| Compound | Symmetry | Functional | Computed direct bandgap E_g,dir (G0W0 with SOC) [eV] | Computed G₀W₀+SOC gap difference E_g(direct) − E_g(fundamental) [eV] |
|---|---|---|---|---|
| TeO3 | P-31c | G0W0 from r2SCAN (with r2SCAN's spin-orbit coupling added) | 2.89 | 0.00 |
| NbMgCsO4 | F-43m, #216 | G0W0 from r2SCAN (with r2SCAN's spin-orbit coupling added) | 6.65 | 0.00 |
| alpha-quartz SiO2 | - | G0W0 from r2SCAN | 10.06 | 0.31 |
| Ga2BeSiAs4 | I-42m, #121 | G0W0 from r2SCAN (with r2SCAN's spin-orbit coupling added) | 1.97 | 0.05 |